First-principles data

crystal	symmetry	system	theory	remark	top optical phonon [cm-1]
CsRbTl2Hg2S4	P2	-0.5% biaxial strain in the (001) plane	r2SCAN	without LO-TO splitting	355